{"formula": "P-for-Si substitution near the Si₃N₄/Si(001) interface", "case": "1.2 Å into the Si from interface 1", "xc": "TASK", "remark": "one site in one model; shallow levels aren't counted", "q for all EF within the Si band gap [e]": 1}